a (011̄1)-oriented trigonal K₂SO₃ surface in P3̄m1, trigonal was studied in r²SCAN, where its γ_surf equals 0.34 J m⁻². The (102) surface of Cu2S in P43212 was studied in r²SCAN, where its γ_surf equals 0.37 J m⁻². a (210)-oriented orthorhombic ZnNiSc surface in Pnma, orthorhombic (no spin) was studied in r²SCAN, where its γ_surf equals 1.42 J m⁻². The (001) surface of TiTaMo in C2/m was studied in r2SCAN+rVV10, where its γ_surf equals 2.93 J m⁻². a (010)-oriented orthorhombic FeB₂O₄ surface in Pbcn, orthorhombic was studied in r²SCAN, where its γ_surf equals 0.55 J m⁻². Within r²SCAN, a (131̄)-oriented triclinic ZrBe₈Cd₁₅O₂₄ surface in P1, triclinic is found to have a γ_surf of 0.80 J m⁻². The (001) surface of La3Pd4Sb4 in Immm was studied in r²SCAN, where its γ_surf equals 0.85 J m⁻². Within r²SCAN, a (201)-oriented triclinic GaSc₇Y₈O₂₄ surface in P1̄, triclinic is found to have a γ_surf of 1.32 J m⁻². Within r²SCAN, a (116)-oriented tetragonal Pd₂YSi₂ surface in I4/mmm, tetragonal is found to have a γ_surf of 1.51 J m⁻². a (010)-oriented monoclinic HgCu₂GeS₄ surface in Pc, monoclinic was studied in r²SCAN, where its γ_surf equals 0.27 J m⁻². a (110)-oriented cubic Ni₇Si₁₆As surface in Fm3̄m, cubic (no spin) was studied in r²SCAN, where its γ_surf equals 0.89 J m⁻². Within r²SCAN, a (101̄2)-oriented hexagonal BeHfB surface in P6₃/mmc, hexagonal is found to have a γ_surf of 2.68 J m⁻².